Simulation summary

TaNb3Se8 (P3m1), neutral Se interstitial, 36-atom cell by optB88-vdW -> N(E) within ~0.4 eV of EF 0.585 states/eV per atom
Ca₃Ag₃PAs₂ (P3), As_Ag× center, 27-atom cell, from the pure elements by PBEsol -> formation enthalpy 1.5 eV
CaBi₂ (Cmcm) by PBEsol (remark: doubtful) -> N(E) within ~0.2 eV of EF 0.396 states/eV per atom
TaAsP, (100) film, about 12 Å thick (on the ordered crystal's own axes), with Bi for the outermost As by r2SCAN -> computed E_gap 0.0 eV